DFT results

reaction Ru(cymene)(tmm)* → Ru(CH2C(CH)CH2)(cymene)* + H* on Ru(0001) precovered with 10.1 H per nm², 1.59 nm² cell, cymene: p-cymene, tmm: trimethylenemethane
functional: harmonic transition-state theory on rev-vdW-DF2
remark: this method missed its lab check on clean surfaces' barriers; the search may have missed a lower arrangement of the layer; may be too fast, as any rise to the separated fragments isn't counted
log10 k_fwd (s⁻¹) at 200 °C: 12.3
log10 k_fwd (s⁻¹) at 300 °C: 12.5
log10 k_fwd (s⁻¹) at 400 °C: 12.6